crystal  system  functional  remark  minimum interfacial Ir-C distance [Å]
coincidence interface of Ir(111) with two sheets of graphene  13:16 surface unit cell match, twist angle 13.9°, graphene strain -0.5% and -0.5%  r2SCAN+rVV10  an idealized interface  3.44